DFT results

formula	space group	method	result
Tb6FeBi2	P-62m	r²SCAN+rVV10	volume 27.9 Å³ per atom
ZrBr	R-3m	r²SCAN+rVV10	states at the Fermi level per eV per atom of its element (Zr 4d) 0.30; states at the Fermi level per eV per atom of its element (Br 4p) 0.006
K3BS3	P2_1/c	r²SCAN+rVV10	computed least direct gap 3.09 eV
NASICON Ti2(PO4)3	-	DFT-HSE06	computed gap of one spin 4.70 eV
CoRuIr2	I4/mmm	DFT-r2SCAN	colour CIELAB (L*) 88; colour CIELAB (a*) 0.00; colour CIELAB (b*) -2; colour CIELAB (C*) 2
Hf3In5	Cmmm	DFT-r2SCAN	formation energy -0.20 eV per atom
CrNiRh4Ga2	P4/mmm	DFT-r2SCAN	net magnetic moment 0.59 μB per atom
HfPdAuIn	F-43m	DFT-r2SCAN	formation energy -0.59 eV per atom
Mg2InTaO6	R3	DFT-r2SCAN	electrons per atom (filled shells, O 2p) 5.1; band centre from the valence band top (filled shells, O 2p) -1.94 eV
Tl3UNp3S8	R-3m	r²SCAN+rVV10	site moments (U) 2.08 μB; site moments (Np) 3.57 μB
TiCrIrAl	F-43m	DFT-r2SCAN	states at Fermi level with spin-orbit coupling 0.29 per eV per atom; cohesive energy with spin-orbit coupling 5.21 eV/atom
BaNb(PO4)2	C2/m	DFT-r2SCAN	net magnetic moment 0.00 μB per atom
TlCdVF6	Imma	r²SCAN+U	hole mass (along b) 2.9 m_e
CrP	P-6m2	DFT-r2SCAN	mean Bader basin volume (Cr) 9.5 Å³; mean Bader basin volume (P) 14.7 Å³
RaBe2N2	I4/mcm	DFT-r2SCAN	electrons per atom (filled shells, N 2p) 4.5; band centre from the valence band top (filled shells, N 2p) -1.93 eV
Cu3MgCo4O12	Im-3	r²SCAN+U	site moments (Co) 0.03 μB
NaNiF4	P2_1/c	r²SCAN+U	electrons per atom (filled shells, Ni 3d) 7.8; band centre from the valence band top (filled shells, Ni 3d) -3.04 eV; electrons per atom (filled shells, F 2p) 5.6; band centre from the valence band top (filled shells, F 2p) -2.40 eV
Ir2FeGa	I4/mmm	DFT-r2SCAN	computed band gap 0.00 eV
BiV5O10	P1	r²SCAN+U	other spins edge below the valence band top 0.27 eV; other spins edge above the conduction band bottom 0.97 eV
HfCuGeAs	P4/nmm	DFT-r2SCAN	bulk modulus 130 GPa
HfNbN	P3m1	DFT-r2SCAN	states at the Fermi level 0.22 per eV per atom
CsTl2MnBr6	P21/c	r²SCAN+U+rVV10	formation energy -1.13 eV per atom
Y4CuO7	C2/m	DFT-HSE06	computed band gap 3.63 eV
Tl2PaNpO6	I4/mmm	DFT-r2SCAN	energy above hull 26 meV/atom; cohesive energy 5.94 eV/atom; density 9.81 g/cm³; formation energy with spin-orbit coupling -2.736 eV/atom